Computed values

Compound	Theory	Remark	Result
P63/mmc V2AlC(0001) on Cmcm NbB(010), fit 4	r²SCAN+rVV10	-	work of interfacial separation 4.87 J m-2; minimum distance across the interface d_min 2.50 Å; contact potential difference Φ(film) − Φ(substrate) 0.853 eV
Pm-3m ScPt3(100) on C2/m As2Te3(100)	r²SCAN+rVV10 with HSE06 band edges	this method failed a lab check: a barrier's change between two metals on one substrate	φBn 0.466 eV; φBp 0.199 eV